Computed values

compound & space group & case & functional & remark & result \\
\hline
amorphous InGaZnO4 of low density (5.24 g/cm³) & - & O atom (bonded to 2 Ga and 1 Zn at 1.81 to 2.00 Å), defect-free, quenched sample 8 & LAK on r2SCAN geometries & such values missed their lab check; a learned potential made the glass & quadrupole coupling C_Q of ¹⁷O 4.83 MHz \\
gas-phase dissociative ionization e⁻ + AsH2(NHMe) → AsH(NHMe) + H⁺ + 2 e⁻ & - & - & B2GP-PLYP-D3(BJ)//ωB97X-D3(BJ) & not checked against measurements & thermochemical threshold energy at 0 K 16.38 eV \\
Ir(acac)(CO)2 adsorbed on Ir(111) precovered with 6.2 CH3 per nm² & - & 1.61 nm² cell, acac: acetylacetonate & rev-vdW-DF2 & - & shortest bond from adsorbate Ir to surface Ir 2.60 Å; shortest bond from adsorbate C to surface Ir 1.94 Å; longest C-C bond length within the adsorbate 1.50 Å; longest Ir-O bond length within the adsorbate 2.06 Å; longest C-O bond length within the adsorbate 1.29 Å; Ir-C bond length within the adsorbate 2.04 Å \\
association complex formed by AlF$_{3}$ and Zn(C$_{2}$H$_{5}$)$_{2}$ in the gas phase before they exchange ligands to yield Al(C$_{2}$H$_{5}$)F$_{2}$ and Zn(C$_{2}$H$_{5}$)F & - & singlet spin state & ωB97X-D3(BJ) & - & Al-F distance (bond that the reaction breaks) 1.66 Å; Al-F Mayer bond order (bond that the reaction breaks) 1.03; Zn-C distance (bond that the reaction breaks) 1.99 Å; Zn-C Mayer bond order (bond that the reaction breaks) 0.88; Al-C distance (bond that the reaction forms) 2.93 Å; Al-C Mayer bond order (bond that the reaction forms) 0.05 \\
the gas-phase ion-pair formation e⁻ + Ti(NMe2)4 → Ti(NMe2)3⁺ + NMe2⁻ + e⁻ & - & - & B2GP-PLYP-D3(BJ)//ωB97X-D3(BJ) & not checked against measurements & thermochemical threshold energy at 0 K 8.47 eV \\
hydroxylated ($\bar{1}$11) face of monoclinic-phase ZrO$_{2}$ bearing 4.5 bridging OH groups per square nanometer & - & surface Zr atom (bonded to 6 O; 1.7 Å below the surface's top heavy atom; one of 3 alike) & HSE06 ΔSCF on r2SCAN+rVV10 geometries & its lab check passed, but had no case like this; its calibration, in a metal, may not carry over; less sure for a transition metal in a compound & core-level Zr 3d5/2 binding energy (from the vacuum level, calibrated to one measured line) 185.89 eV \\
rock-salt TiN & Fm-3m & Si on Ti's site & DFT-PBEsol & not checked against measurements & isotropic principal value of the elastic dipole (positive if it expands the crystal) -4.5 eV \\
gaseous CoMe(CO)3⁺ & - & doublet, cation of: tricarbonyl(methyl)cobalt & PBE0-D3(BJ)//ωB97X-D3(BJ) & - & electronic energy of the quartet relative to the doublet 0.49 eV \\
the reaction Al(CH3)3* → Al(CH3)2* + CH3* on Al/Ni-terminated NiAl(110) precovered with 2.4 acac per nm² & - & 1.64 nm² cell, acac: acetylacetonate & r2SCAN+rVV10//rev-vdW-DF2 & the same calculation in rev-vdW-DF2 missed its lab check on clean surfaces' barriers; the clean surface's cell may differ in width & energy of the transition state less that on the clean surface, both relative to the gas 0.44 eV \\
bare (111)-oriented rhodium surface & - & C atom (bonded to 3 H and N; one of 8 alike) of intact adsorbed Sn(NMe2)4, adsorbed at an areal density of 1.01/nm² & PBEsol ΔSCF on r2SCAN+rVV10 geometries & its lab check passed, but had no case like this; partly dissociated, with a bond stretched by over 18%; at best metastable, as a reacted form is lower; the hole is probably overscreened in this small cell; a charge-transfer final state, so the main line may lie higher & core-level C 1s binding energy (from the Fermi level, calibrated to one measured line) 285.15 eV \\
amorphous oxide with a metal composition of In:Ga:Zn = 2:2:1 & - & In atom (bonded to 6 O; 4.00 Å from the defect) at interstitial H (charge -1; as H on metal; nearest metals Ga at 1.6 Å, In at 2.7 Å, Zn at 2.8 Å, In at 3.1 Å and Ga at 3.5 Å) & LAK on r2SCAN geometries & such values missed their lab check, which had only other elements; a learned potential made the glass; usually not the lowest form at this charge; includes a lasting rearrangement of the glass & quadrupole coupling C_Q of ¹¹⁵In 239 MHz \\
amorphous SiO2 with 4.1 OH per nm² & - & reaction [C2H3O2]* + Ru(acac)3 → acac* + [C2H3O2]Ru(acac)2 (Ru(acac)3 = tris(acetylacetonato)ruthenium) at a full inhibitor layer of acetic acid (bound by AcOH + OH* → C2H3O2* + H2O; 3.4 per nm²), less one molecule per cell,, 1.45 nm² cell & HSE06-D3(BJ)//r2SCAN+rVV10 & not checked against measurements; crowded by its periodic images; one patch of a glass that a learned potential made; the slab has a lower form & activation barrier (from the adsorbed state) 2.37 eV \\
a free-standing (01-12) film of 7 cation layers cut from α (corundum, R-3c) Ga2O3 & - & indexed on a 5.0 × 5.0 × 13.4 Å cell, bare & r2SCAN+rVV10 & the same calculation in HSE06 missed its lab check; the k-mesh can miss a band edge & ionisation energy (from the bulk band edge, face with the higher vacuum level) 8.64 eV; ionisation energy (from the bulk band edge, face with the lower vacuum level) 7.32 eV \\
*CHNH$_{2}$ decomposition to *NH$_{2}$ + *CH over the Ni/Si-terminated (010) facet of NiSi (lattice constants b < a < c) & - & - & optB88-vdW//rev-vdW-DF2 & not checked against measurements & reaction energy (each species adsorbed separately) -0.54 eV \\
β-Si$_{3}$N$_{4}$ & - & Na at the Si position, defect charge -3, conc. 1E20 cm-3, w/o free-carrier scattering, directional avg. & r2SCAN + T-matrix and Boltzmann transport & this method missed its lab check on dopants that give free carriers; the defect's scattering is probably a little low; this method makes the pure crystal's conductivity far too high & lattice thermal conductivity at 200 K 89.2 W/(m K); lattice thermal conductivity at 400 K 53.1 W/(m K); lattice thermal conductivity at 600 K 39.8 W/(m K) \\
perovskite cell of 8 CaTiO$_{3}$ units with 5 of its titanium atoms replaced by tin & - & constant-strain, single-domain values at 0 K for one stress-free quasirandom P1 structure, pseudocubic axes ordered a ≤ b ≤ c & DFT-PBEsol & the same calculation in r2SCAN+rVV10 missed its lab check; r2SCAN+rVV10 overestimates undoped CaTiO3's permittivity & mean static permittivity 28.0; static permittivity along a 35.6; static permittivity along b 23.6; static permittivity along c 24.7 \\
HfZrO4 & Pc & vacancy of O next to interstitial H, polar orthorhombic phase, Hf and Zr in alternate (001) planes, charge -2, spin 1/2, on the O site with 1 Hf and 2 Zr at a mean 2.11 Å, about C1 symmetry, nucleus: Zr with 1 H at 2.10 Å and 6 O at 2.10 to 2.75 Å, 3.17 Å from the atom with the most spin & DD-PBE0 on HSE06 geometries & hardly checked against measurements for such a metal; much of the isotropic part may be the PAW potential's error; the isotropic part is numerically unsure by about 3 MHz; the orbital term is left out, and may be large; the isotropic part lacks core polarization & isotropic ⁹¹Zr hyperfine coupling a -42.7 MHz \\
zinc-blende BP & - & C at the B position, defects of charge +1, ignoring scattering from mobile carriers & r2SCAN + T-matrix and Boltzmann transport & this method missed its lab check on dopants that give free carriers & lattice thermal conductivity at 300 K (1e17 defects/cm³) 473 W/(m K); lattice thermal conductivity at 300 K (1e18 defects/cm³) 473 W/(m K); lattice thermal conductivity at 300 K (1e19 defects/cm³) 470 W/(m K); lattice thermal conductivity at 300 K (1e20 defects/cm³) 448 W/(m K); lattice thermal conductivity at 300 K (1e21 defects/cm³) 335 W/(m K) \\
amorphous oxide with a metal composition of In:Ga:Zn = 1:2:1 & - & O atom (bonded to 2 In and 1 Ga; 3.04 Å from the defect) at interstitial H (charge +1; as a hydroxyl; nearest metals Ga at 2.4 Å, In at 2.6 Å, In at 2.7 Å, In at 2.9 Å and In at 3.0 Å) & DFT (r2SCAN) & such values missed their lab check; a learned potential made the glass & quadrupole coupling C_Q of ¹⁷O 4.03 MHz; field-gradient asymmetry η 0.44 \\
nitrogen-doped diamond (Fd-3m, 1.56% of C sites substituted, 2.8×10²¹ cm⁻³) & - & neutral dopants in a periodic supercell, lattice constants fixed at the undoped r2SCAN values, 3m site symmetry, without SOC & TASK on r2SCAN geometries & not checked against measurements & shift of the valence band edge on doping (aligned at the host's cores) -0.043 eV; spectral weight kept by the valence band edge 96 %; share of the valence band edge on N 3.7 %; spin splitting of the valence band edge (minority minus majority) 0.051 eV; shift of the conduction band edge on doping (aligned at the host's cores) -0.097 eV; spectral weight kept by the conduction band edge 80 % \\
gas-phase EI fragmentation VF$_{4}$ + e⁻ → [VF$_{3}$]⁺ + F + 2e⁻ & - & - & ωB97M-V//ωB97X-D3(BJ) & not checked against measurements; a structure keeps a stray imaginary mode & thermochemical threshold energy at 0 K 14.73 eV \\
W$_{2}$N & I4$_{1}$/amd & structure optimized with r2SCAN & r2SCAN with spin–orbit coupling + Boltzmann transport with a constant mean free path & the same calculation in r2SCAN missed its lab check; the lattice has imaginary phonons at 295 K in one or more functionals & apparent carrier density from the size of the mean Hall coefficient at 295 K 2.94 ×10²² cm⁻³; Hall mobility at 295 K per nm of mean free path 2.32 cm²/(V s) \\
amorphous oxide with a metal composition of In:Ga:Zn = 5:1:6 & - & In atom (bonded to 6 O; 3.86 Å from the defect) at an O vacancy holding two H (charge 0; as two H on metals; the missing O was bonded to 1 In, 1 Ga and 1 Zn; nearest metals Zn at 1.9 Å, Ga at 1.9 Å, In at 2.3 Å, Zn at 3.4 Å and Zn at 3.5 Å) & DFT (r2SCAN) & such values missed their lab check, which had only other elements; a learned potential made the glass & quadrupole coupling C_Q of ¹¹⁵In -104 MHz; field-gradient asymmetry η 0.29 \\
WOI$_{3}$ adsorbed on the W (110) facet & - & - & detailed balance with unit sticking on optB88-vdW//rev-vdW-DF2 & the same calculation in rev-vdW-DF2 missed its lab check on binding energies; some starts fell apart, so it may be short-lived & log10 of the desorption rate constant in s⁻¹ (200 °C) -43.5; log10 of the desorption rate constant in s⁻¹ (300 °C) -32.5; log10 of the desorption rate constant in s⁻¹ (400 °C) -24.9 \\